Task: estimate the r2SCAN on r2SCAN+rVV10 geometries result for the reaction Si-O + H2 → Si-H + H-O of one molecule with one Si-O bond in FSG dielectric (SiOF) with [F] = 7 at.% (Si36F8O68) (at one 1.62 Å bond picked as typical, with the attacked Si bonded to 4 O, and the leaving O to 2 Si at an angle of 142° to the bond) (remark: barely checked against measurements; the glass is a bond-switching model; probably about 0.2 eV too low, to judge by coupled cluster on molecules).
Answer: relative TS energy ΔE_TS (w.r.t. the gas-phase reactant and guest-free glass) 2.70 eV and ΔE‡ relative to the molecule's lowest minimum beside the bond 2.75 eV

Task: estimate the harmonic transition-state theory on rev-vdW-DF2 result for N2* → 2 N* on the Si-terminated (10-12) surface of NbSi2 (remark: this method missed its lab check on barriers; the surface itself rearranges).
Answer: log10 of the reverse rate constant in s⁻¹ at 300 °C, per site at unit coverages -10.1

Q: What does r2SCAN+rVV10 give for layer-ordered wurtzite AlN with all dopants in every second basal plane (Mg on 12.5% and Zr on 12.5% of all cation sites) (stress-free, Al36Mg6Zr6N48 cell, single domain) (remark: not checked against measurements)?
A: The elastic constant C11 is 326 GPa, the elastic constant C12 is 135 GPa, the elastic constant C13 is 117 GPa, the elastic constant C33 is 287 GPa and the elastic constant C44 is 95 GPa.

Task: estimate the r2SCAN ΔSCF result for the C_{O} defect in monoclinic Ga2O3 (charge 0, on the O site with 3 Ga at 1.84 to 1.94 Å, atom: O with 1 C at 1.62 Å and 3 Ga at 1.97 to 2.19 Å, 1.6 Å from the defect) (remark: such values missed their lab check).
Answer: ΔE_B(O 1s) relative to the same site in the perfect lattice 1.62 eV, O 1s core-level binding energy shift relative to the average over O sites in the perfect crystal 1.74 eV, initial-state contribution to the O 1s core-level shift relative to the same site in the perfect crystal 2.11 eV and screening contribution to the O 1s binding-energy shift with respect to the corresponding site in the pristine crystal -0.49 eV